{"compound": "(11-20)-oriented CdS surface", "space_group": "R3m", "system": "10.3-Å-thick slab", "method": "HSE06", "electron affinity (EA) [eV]": 3.97, "measured": "CdS (P63mc): electron affinity 4.5 eV (approximate value)"}
{"compound": "ZrWN", "space_group": "P4/nmm", "method": "AM05", "DOS near E_F (about ±0.4 eV) [states/eV per atom]": 0.894}
{"compound": "Zr3VS8", "space_group": "R-3m", "system": "2D sheet, 1 monolayer", "method": "GGA-PBEsol", "DOS near E_F (about ±0.2 eV) [states/eV per atom]": 0.397, "spin polarization around the Fermi energy [%]": 99.26, "max. atomic spin moment m_s [Bohr magnetons]": 1.007}
{"compound": "ScNbC2", "space_group": "P63/mmc", "system": "tungsten substitutional on scandium, substituted fraction x = 1/8", "method": "optPBE-vdW", "ΔE_sub [eV]": 0.70}
{"compound": "TaMnRh6", "space_group": "P4/mmm", "method": "r2SCAN+rVV10", "DOS near E_F (about ±0.4 eV) [states/eV per atom]": 0.896, "spin polarization around the Fermi energy [%]": 14.31, "max. atomic spin moment m_s [Bohr magnetons]": 3.860}
{"compound": "InGa5P6", "space_group": "Pmm2", "system": "neutral phosphorus vacancy defect (site 1 of 4), 24 atoms/cell", "method": "GGA-PBEsol", "remark": "doubtful", "total spin moment per cell [Bohr magnetons]": 0.196, "max. atomic spin moment m_s [Bohr magnetons]": 0.015}
{"compound": "TiMo3Se8", "space_group": "Pmm2", "system": "arsenic substitutional on selenium (site 3 of 4), substituted fraction x = 1/16", "method": "r2SCAN+rVV10", "lattice parameter a [Å]": 3.349, "lattice parameter b [Å]": 12.73, "c-axis lattice parameter [Å]": 5.837, "⟨d_NN⟩ (dopant site, 3-fold coordination) [Å]": 2.521, "relative change in volume per atom [%]": -0.796}
{"compound": "In4N3P", "space_group": "Pm", "system": "sulfur substitutional on nitrogen (site 2 of 3), substituted fraction x = 1/12", "method": "GGA-PBEsol", "theoretical E_LUMO − E_HOMO [eV]": 0.000}
{"compound": "ZrTi2SnS8", "space_group": "P3m1", "system": "chlorine substitutional on sulfur (site 2 of 8), substituted fraction x = 1/24", "method": "r2SCAN+rVV10", "ΔE_sub [eV]": -0.43}
{"compound": "(10-10)-oriented MgCdZnSe3 surface", "space_group": "P63mc", "system": "7.2-Å-thick slab", "method": "GGA-PBEsol", "electron affinity (EA) [eV]": 4.03}
{"compound": "Ta2NbCo2Cu", "space_group": "I4/mmm", "method": "r²SCAN", "mean atomic volume [Å³ per atom]": 14.2}
{"compound": "β-PbO2", "space_group": "P42/mnm", "system": "(001) surface, 6.8 Å film", "method": "optPBE-vdW", "remark": "doubtful: the gap is so narrow that the bands may be crossed or inverted", "theoretical smallest direct gap [eV]": 0.126}
{"compound": "Cu2TeCl6", "system": "neutral Cu-on-Te antisite in a sheet, 36-atom cell, from the pure elements", "method": "GAM", "remark": "doubtful: it includes the strain energy of another functional's geometry", "defect formation enthalpy ΔH_f [eV]": 1.17}
{"compound": "(010)-oriented Y6P5As surface", "space_group": "C2/m", "system": "11.9-Å-thick slab", "method": "r²SCAN", "mean NN distance [Å]": 2.764, "slab thickness d between the centres of the outermost atoms [Å]": 10.12, "minimum distance between any two atoms [Å]": 2.702}
{"compound": "Mg4NiO5", "space_group": "C2/m", "method": "GGA-PBEsol", "max. atomic spin moment m_s [Bohr magnetons]": 1.550}
{"compound": "(10-10)-oriented CaCdPb surface", "space_group": "P-62m", "system": "20.0-Å-thick slab", "method": "LDA", "theoretical band gap [eV]": 0.00}
{"compound": "ordered Sr0.5Ca0.5ZrO3", "space_group": "Pmn21", "method": "LDA", "electron effective mass m* [m_0]": 0.81}
{"compound": "NaLiMnBr2Cl2", "space_group": "Pm", "method": "MACE-MPA-0 (machine-learned potential)", "E_form [eV atom⁻¹]": -1.51}
{"compound": "KGeH3", "space_group": "Pmn21", "system": "neutral germanium vacancy defect, vs. pure elements, 40 atoms/cell", "method": "PBEsol+D3", "remark": "doubtful: it includes the strain energy of another functional's geometry", "defect formation enthalpy ΔH_f [eV]": 0.87}
{"compound": "(010)-oriented Pb7S5Se2 surface", "space_group": "P-1", "system": "8.5-Å-thick slab", "method": "r²SCAN", "electron affinity (EA) [eV]": 3.74}
{"compound": "ordered Ba3Si0.5Ge0.5O", "space_group": "I-42m", "method": "GGA-PBEsol", "mean atomic volume [Å³ per atom]": 29.9}
{"compound": "Nb4GaTe6Se2", "space_group": "Imm2", "method": "r²SCAN", "DOS near E_F (about ±0.4 eV) [states/eV per atom]": 0.411}
{"compound": "(100)-oriented SrCuGa2Al surface", "space_group": "I-4m2", "system": "8.4-Å-thick slab", "method": "HSE06", "work function [eV]": 3.72}
{"compound": "(100)-oriented AlBAs2 surface", "space_group": "P-4m2", "system": "5.5-Å-thick slab", "method": "r²SCAN", "mean NN distance [Å]": 2.219, "slab thickness d between the centres of the outermost atoms [Å]": 4.485, "minimum distance between any two atoms [Å]": 2.031}